Computed values

Task: estimate the DFT (PBEsol) result for strontium manganese nitride (Sr$_{3}$MnN$_{3}$) in P6$_{3}$/m ((0001) biaxial strain, ε = -0.5%).
Answer: near-Fermi-level density of states (DOS, window half-width ≈ 0.4 eV) 0.472 states/eV per atom, max. atomic spin moment m$_{s}$ 0.991 Bohr magnetons, energy relative to the unstrained structure 0.341 meV atom⁻¹ and average in-plane normal stress (+ tensile, − compressive) -0.539 GPa

Q: What does optB88-vdW give for Hf5MoC6 in C2/m?
A: The near-Fermi-level density of states (DOS, window half-width ≈ 0.4 eV) is 0.295 states/eV per atom.